Calculated properties

crystal  case  theory  remark  minimum segregation energy over all sites, relative to a substitutional site in bulk Mo (negative if bound) [eV]
rhenium solute at the Σ3[1-10](112) symmetrical tilt grain boundary in body-centered cubic molybdenum  area per solute atom of 0.73 nm²  RPBE  the same calculation in r2SCAN missed its lab check  -0.15